Zr<sub>4</sub>PtGa (I422), substitutional Ta on the Zr site (TaZr), 1 in 16 | r2SCAN+SOC (remark: doubtful: it includes the strain energy of another functional's geometry) | substitution energy 0.7 eV
L12 FePd<sub>3</sub>, substitutional Bi on the Pd site (BiPd), 1 in 24 | HISS | density of states within about 0.4 eV of the Fermi level 0.332 states/eV per atom | spin polarisation near the Fermi level -30.90 % | largest spin moment on one atom 3.930 μB
Rb<sub>4</sub>PtAs<sub>2</sub> (11-20) (R-3m), 8.7 Å film | DFT (PBEsol) | density of states within about 0.2 eV of the Fermi level 0.935 states/eV per atom
akimotoite (MgSiO3) (R-3), Mn substituting for Si, 1 in 8 | DFT (PBEsol) | net spin moment of the cell 3 μB | largest spin moment on one atom 2.499 μB
GeSi7 (Pmma), Al substituting for Si (site 4 of 5), 1 in 28 | DFT (PBEsol) | computed widest gap near the Fermi level 0.227 eV | computed gap between filled and empty levels 0.000 eV
PdCl<sub>2</sub>, neutral Pd-on-Cl antisite defect (PdCl) in a sheet, 36-atom cell | HISS (remark: doubtful) | electron affinity 5.5 eV
Fr<sub>2</sub>Ni<sub>3</sub>S<sub>4</sub> (110) (Fmmm), 10.1 Å film | r2SCAN+rVV10 | largest spin moment on one atom 0.728 μB
Cu<sub>2</sub>GeS<sub>3</sub> (100) (Imm2), 7.5 Å film | hybrid DFT (HSE06) (remark: doubtful: it includes the strain energy of another functional's geometry) | surface energy 0.3 J/m²
NbPd<sub>6</sub>Cu (P4/mmm), neutral Cu-on-Pd antisite defect (CuPd) (next to 4 Cu and 8 Pd), 32-atom cell, from the pure elements | DFT (r2SCAN) | formation energy 0.0 eV
WTi<sub>2</sub>VC<sub>4</sub> (P-1), substitutional Cr on the W site (Cr<sub>W</sub>), 1 in 4 | DFT (r2SCAN) | lattice constant a 3.019 Å | lattice constant b 5.227 Å | lattice constant c 5.250 Å | mean distance from the doped site to its 6 nearest neighbours 2.120 Å | change in volume per atom -0.865 %
InNiBi (F-43m) | DFT (r2SCAN) | density of states within about 0.4 eV of the Fermi level 0.427 states/eV per atom
CuAl<sub>7</sub> (P4/mmm), neutral Cu-on-Al antisite defect (CuAl) (site 3 of 4), 32-atom cell, Al-rich | hybrid DFT (HSE06) (remark: doubtful: it includes the strain energy of another functional's geometry) | formation energy 0.1 eV
PtSSe (R-3m), 2D sheet, 4 layers | r2SCAN+D3(BJ) | cleavage energy 0.5 J/m²
Hf<sub>2</sub>CuGe, (010) thin film, about 8 Å thick (on the ordered crystal's own axes) | hybrid DFT (HSE06) | density of states within about 0.2 eV of the Fermi level 0.481 states/eV per atom
Ca<sub>4</sub>MgTe<sub>5</sub> (11-20) (R-3m), 8.8 Å film | HSEsol | ionization potential 5.0 eV
BaIr<sub>2</sub>Ga<sub>3</sub> (Cmcm), substitutional In on the Ga site (InGa) (6-fold site), 1 in 12 | DFT (r2SCAN) | lattice constant a 10.79 Å | lattice constant b 7.777 Å | lattice constant c 5.706 Å | mean distance from the doped site to its 6 nearest neighbours 2.705 Å | change in volume per atom 1.806 %
Zr6Al2P (P31m), neutral Zr-on-Al antisite, 54-atom cell | hybrid DFT (HSE06) | density of states within about 0.4 eV of the Fermi level 0.598 states/eV per atom
PtAu<sub>3</sub> (11-20) (P-6m2), 7.0 Å film | EAM (force field) | surface energy 0.7 J/m²
Ti<sub>4</sub>Co<sub>3</sub> (0001) (P6<sub>3</sub>/m), 8.4 Å film | vdW-DF-cx (remark: doubtful: it includes the strain energy of another functional's geometry) | surface energy 2.6 J/m²
α-LaB<sub>3</sub>O<sub>6</sub>, substitutional Se on the O site (SeO) (site 1 of 3), 1 in 36 | DFT (PBEsol) | substitution energy 5.7 eV
Sr<sub>3</sub>Lu<sub>4</sub>O<sub>9</sub> (R3), substitutional Er on the Lu site (ErLu) (site 1 of 4), 1 in 8 | PET-OMat-S+D3(BJ) (machine-learned potential) | substitution energy 0.2 eV
PbS<sub>2</sub> (100) (Pnnm), 10.8 Å film | MS2 | ionization potential 4.6 eV
MgPbSn4Se6 (P2/m) | DFT (r2SCAN) | lattice constant a 7.373 Å | lattice constant b 4.224 Å | lattice constant c 10.30 Å
Pt<sub>7</sub>Ag<sub>5</sub> (P2/m), substitutional Pd on the Ag site (PdAg) (next to 5 Ag and 7 Pt), 1 in 10 | r2SCAN+D3(BJ) | density of states within about 0.4 eV of the Fermi level 0.804 states/eV per atom
Ni<sub>2</sub>CuAl<sub>2</sub> (11-20) (R3m), 8.0 Å film | PET-OMat-S (machine-learned potential) | surface energy 1.5 J/m²
GaNbO<sub>4</sub> (010) (Pnc2), 9.3 Å film | DFT-LDA | ionization potential 9.0 eV
HfPt<sub>2</sub>S<sub>2</sub>Se<sub>4</sub> (P3m1), neutral Se vacancy (VSe) (site 3 of 4), 36-atom cell, from the pure elements | optB88-vdW (remark: doubtful: it includes the strain energy of another functional's geometry) | formation energy 1.8 eV
BaIrIn4 (Pmma), Pb substituting for In (next to 2 Ir), 1 in 16 | DFT (PBEsol) | substitution energy 0.7 eV
SnTe<sub>3</sub> (100) (P4/nmm), 4.4 Å film | DFT (r2SCAN) | mean distance to the nearest neighbour 2.827 Å | distance between the film's outermost nuclei 2.494 Å | shortest distance between two atoms 2.715 Å
PdSO4 (C2/c), H substituting for O (site 2 of 2), 1 in 32 | DFT (PBEsol) | substitution energy 2.8 eV
ScPd2Cu (I4/mmm) | DFT (PBEsol) | density of states within about 0.2 eV of the Fermi level 0.318 states/eV per atom | mean Fermi velocity 6.344 10⁵ m/s | shear modulus (Hill average) 58.36 GPa | Young's modulus (Hill average) 155.4 GPa | elastic constant C11 207.3 GPa | elastic constant C12 118.9 GPa
AgNb<sub>3</sub>O<sub>8</sub> (Cm), substitutional S on the O site (SO) (site 7 of 8), 12.5% S | HISS | computed widest gap near the Fermi level 3.266 eV | computed gap between filled and empty levels 3.266 eV